MEAM (force field) predicts that tetragonal Mn4Ni5 [I4/mmm] (remark: not the ground state) has a V/N of 11.6 Å^3/atom. DD-RSH-CAM gives orthorhombic Sc2TaVO8 [Amm2] a theoretical Eg^dir of 6.441 eV. LDA predicts that cubic cesium hexabromobismuthate(III) [Fm-3m] has a theoretical energy gap of 3.24 eV. rVV10 predicts that rhombohedral C3H12GaN [R3m] (under an applied pressure of 6 GPa) has a lowest q = 0 optical phonon frequency ν_opt (minus sign if imaginary) of -248.1 1/cm. HSE12s predicts that orthorhombic Fe3Ir2PdNi6 [Pmm2] (remark: doubtful: the cell isn't fully relaxed) has a magnetization M of 1.54 μB/atom. GGA-PBEsol predicts that rhombohedral BaFeCoP2O8 [R3] has a largest atomic spin magnetic moment of 3.671 μ_B. HSE06 predicts that tetragonal Rb2SnClBr5 [I4mm] has a theoretical Eg^dir of 2.693 eV and a median photon energy hν for optical transitions of 9.284 eV. r²SCAN gives TlAg2BiCl6 [R-3] a heat of formation of -0.94 eV atom⁻¹. PET-OMat-S (machine-learned potential) predicts that orthorhombic VWCr4 [Pmma] has a Voigt–Reuss–Hill shear modulus of 59.30 GPa, an E_VRH of 163.7 GPa, a Voigt-Reuss-Hill Poisson ratio ν_VRH of 0.380, a polycrystalline longitudinal elastic wave velocity vl of 5.669 km/s, a transverse elastic wave velocity in the polycrystal of 2.493 km/s and a Debye temperature derived from elastic moduli of 357.8 K. GGA-PBEsol predicts that monoclinic ordered ZnS0.5Se0.5 [Cm] (ordered, space group Cm, 44% unlike pairs) has a heat of formation of -0.74 eV atom⁻¹. r2SCAN+rVV10 predicts that orthorhombic manganese tetraboride [Immm] (two-up, one-down spin sequence) has a magnetization M of 0.05 μB/atom. SevenNet-0 (machine-learned potential) gives hexagonal HfZr5C6 [P6/mmm] a Voigt–Reuss–Hill shear modulus of 95.62 GPa, an E_VRH of 252.1 GPa, a Voigt-Reuss-Hill Poisson ratio ν_VRH of 0.318, a polycrystalline longitudinal elastic wave velocity vl of 6.950 km/s, a transverse elastic wave velocity in the polycrystal of 3.589 km/s and a Debye temperature derived from elastic moduli of 506.6 K. PET-OMat-S (machine-learned potential) gives tetragonal BaLa5S8 [I-4] a lowest q = 0 optical phonon frequency ν_opt (minus sign if imaginary) of 63.49 1/cm. GGA-PBEsol gives ErSc2Ga4 [I4/mmm] a magnetization M of 0.35 μB/atom. r²SCAN gives rhombohedral RuCoSi4 [R-3m] (under an applied pressure of 20 GPa) a D(E) averaged from about 0.4 eV below to about 0.4 eV above EF of 0.328 states/eV per atom. MACE-MPA-0 (machine-learned potential) gives tetragonal Ir8Si [I4/mmm] (remark: without LO-TO splitting) a top zone-centre optical mode of 180 1/cm. r²SCAN gives orthorhombic Mn2Co3Al [Cmmm] (remark: doubtful: it includes the strain energy of another functional's geometry) a heat of formation of -0.30 eV atom⁻¹. HSE06 predicts that cubic MoCr4Mg [F-43m] has a lowest q = 0 optical phonon frequency ν_opt (minus sign if imaginary) of 201.6 1/cm. r²SCAN gives rhombohedral ordered Mg0.8Zn0.2S [R3m] (uniaxial [11-20] strain of -1.5%) a me* of 0.27 mₑ. SCAN+rVV10 predicts that orthorhombic BaSrNi2Zn2Ge4 [C222] has a D(E) averaged from about 0.2 eV below to about 0.2 eV above EF of 0.468 states/eV per atom. MACE-MPA-0 (machine-learned potential) gives SrPb2Hf3O9 [Cmmm] (remark: without LO-TO splitting) a top zone-centre optical mode of 776 1/cm. GGA-PBEsol predicts that cubic HfAuCuIn [F-43m] has a V/N of 17.3 Å^3/atom. PBEsol+DMFT predicts that tetragonal MnFe5Ga4 [P4/mmm] has a maximum PM-phase persistent d-shell moment of 2.152 μ_B and a max. instantaneous d moment of 2.725 μ_B. HSE06 gives tetragonal MnRu2In3 [P4/mmm] (at the lattice parameters of MnCo2In3) a theoretical energy gap of 0.00 eV.